First-principles data

formula & symmetry & system & method & result \\
\hline
Ca$_2$SSe & R-3m, rhombohedral & +1.5% biaxial strain in the (0001) plane, other dimensions held & rSCAN & energy difference ΔE with respect to the unstrained lattice 4.175 meV atom⁻¹; average in-plane stress (tensile positive) 1.853 GPa \\
Zn$_2$HgMg$_2$Se$_5$ & R3m, rhombohedral & +3% uniaxial strain along [11-20], other dimensions held & DFT (PBEsol) & energy difference ΔE with respect to the unstrained lattice 5.555 meV atom⁻¹; axial stress under uniaxial loading (tensile positive) 2.320 GPa \\
IrLiRb$_2$Br$_6$ & P-3m1, trigonal & -1.2% biaxial strain in the (11-20) plane & PET-OMat-S (machine-learned potential) & energy difference ΔE with respect to the unstrained lattice 0.559 meV atom⁻¹; average in-plane stress (tensile positive) -0.247 GPa \\
cassiterite (SnO$_2$) & - & +0.75% biaxial strain in the (100) plane & rigid-ion Morse (force field) & energy difference ΔE with respect to the unstrained lattice 1.347 meV atom⁻¹; average in-plane stress (tensile positive) 2.392 GPa \\
NbAlBa$_2$O$_6$ & Fm-3m, cubic & +1% uniaxial strain along [111] & DFT (PBEsol) & energy difference ΔE with respect to the unstrained lattice 1.184 meV atom⁻¹; axial stress under uniaxial loading (tensile positive) 3.023 GPa \\
LiO & P4$_2$/mnm, tetragonal & -0.8% uniaxial strain along [100] & DFT (PBEsol) & energy difference ΔE with respect to the unstrained lattice -0.002 meV atom⁻¹; axial stress under uniaxial loading (tensile positive) 0.035 GPa \\
4H-SiC & P6$_3$mc, hexagonal & +2.4% uniaxial strain along [11-20] & GFN1-xTB (tight binding) & energy difference ΔE with respect to the unstrained lattice 6.928 meV atom⁻¹; axial stress under uniaxial loading (tensile positive) 8.135 GPa \\
Ga$_2$AgLiTe$_4$ & I-4, tetragonal & +3.6% uniaxial strain along [110] & vdW-DF3-opt1 & energy difference ΔE with respect to the unstrained lattice 4.240 meV atom⁻¹; axial stress under uniaxial loading (tensile positive) 1.287 GPa \\
GaAlN2 & R3m & +2% biaxial strain in the (0001) plane, other dimensions held & PET-OMat-S (machine-learned potential) & energy difference ΔE with respect to the unstrained lattice 12.47 meV atom⁻¹; average in-plane stress (tensile positive) 8.531 GPa \\
GaAuSe$_2$ & P4$_2$/m, tetragonal & -1% biaxial strain in the (110) plane & DFT (r2SCAN) & energy difference ΔE with respect to the unstrained lattice 0.661 meV atom⁻¹; average in-plane stress (tensile positive) -0.349 GPa \\
CdI2-type SiS$_2$ & P-3m1, trigonal & +0.5% uniaxial strain along [11-20] & r2SCAN+D3(BJ) & energy difference ΔE with respect to the unstrained lattice 0.268 meV atom⁻¹; axial stress under uniaxial loading (tensile positive) 1.017 GPa \\
ZnBeTe$_2$ & P3m1, trigonal & -1.5% biaxial strain in the (0001) plane & PET-OMat-S (machine-learned potential) & energy difference ΔE with respect to the unstrained lattice 4.114 meV atom⁻¹; average in-plane stress (tensile positive) -1.710 GPa \\